formula	symmetry	system	theory	donor level below the CBM [eV]	energy separation between the deepest defect level and the nearest band edge [eV]
Cu<sub>2</sub>HgS<sub>2</sub>SiTe<sub>2</sub>	C2	Be<sub>i</sub> defect	r2SCAN, against HSE06's band edges	0.33	0.33
Mg2C	Fm-3m	interstitial Pt	r2SCAN, against HSE06's band edges	0.24	0.59